Computed values

r²SCAN+rVV10 gives the (01-11) Sc6Ca2SrO12 surface (#147) (remark: about 1.9 eV less on a face of like energy; a learned potential puts a cut that couldn't be used 0.46 J/m² lower; the crystal distorts in a learned potential) an EA (semi-local DFT) of 1.79 eV and an E_vac − E_VBM (semilocal DFT) of 5.31 eV.
r²SCAN+rVV10 gives the (11-20) surface of ErInO3 (P63cm) (remark: 4f levels left out) an EA (semi-local DFT) of 3.59 eV and an E_vac − E_VBM (semilocal DFT) of 6.11 eV.